Computed values

gas-phase ion-pair formation e⁻ + GeMeI3 → GeMeI2⁺ + I⁻ + e⁻ | PBE0-D3(BJ)//ωB97X-D3(BJ) (remark: not checked against measurements) | thermochemical threshold at 0 K 6.85 eV
EI fragmentation YCl + e⁻ → Cl⁺ + Y + 2e⁻ in the gas phase | B2GP-PLYP-D3(BJ)//ωB97X-D3(BJ) (remark: not checked against measurements; an atom's spin-orbit lowering may be too small) | thermochemical threshold at 0 K 18.19 eV
W(CO)2⁻ formation from gaseous W(CO)2(PH3) by electron-induced dipolar dissociation with loss of PH3⁺ | B2GP-PLYP-D3(BJ)//ωB97X-D3(BJ) (remark: not checked against measurements) | thermochemical threshold at 0 K 10.37 eV
gas-phase electron-impact dissociative ionization Ta(NH2)2 + e⁻ → NH2⁺ + Ta(NH2) + 2e⁻ | PBE0-D3(BJ)//ωB97X-D3(BJ) (remark: not checked against measurements) | thermochemical threshold at 0 K 15.42 eV
the gas-phase dissociative ionization e⁻ + In(SH)3 → In(SH)2 + SH⁺ + 2 e⁻ | PBE0-D3(BJ)//ωB97X-D3(BJ) (remark: not checked against measurements) | thermochemical threshold at 0 K 13.35 eV
dipolar dissociation (DD) channel e⁻ + Ge(SH)3 → [SH]⁻ + [Ge(SH)2]⁺ + e⁻ (gas phase) | B2GP-PLYP-D3(BJ)//ωB97X-D3(BJ) (remark: not checked against measurements) | thermochemical threshold at 0 K 8.06 eV
the gas-phase dissociative electron attachment e⁻ + Si(NEt2)(OMe)2 → Si(OMe)2 + NEt2⁻ | r2SCAN-D4//ωB97X-D3(BJ) (remark: not checked against measurements) | thermochemical threshold at 0 K 1.35 eV
the gas-phase dissociative ionization e⁻ + InFCl → InF⁺ + Cl + 2 e⁻ | B2GP-PLYP-D3(BJ)//ωB97X-D3(BJ) (remark: not checked against measurements) | thermochemical threshold at 0 K 11.69 eV